Simulation summary

Pd4Au5 (110) (I4/mmm), film thickness 12.0 Å; DFT-LDA (remark: doubtful: it includes the strain energy of another functional's geometry); surface energy 1.69 J/m2
FeCo6Ni5 (Immm), (001) surface, 5.2 Å film; MEAM (force field); surface energy 2.02 J/m2
ScHfGe4 (110) (Amm2), film thickness 8.0 Å; HSE (remark: doubtful: it includes the strain energy of another functional's geometry); surface energy 1.33 J/m2
Nb2WTiO8 (010) (Cmmm), film thickness 6.9 Å; GGA-PBEsol; surface energy 1.01 J/m2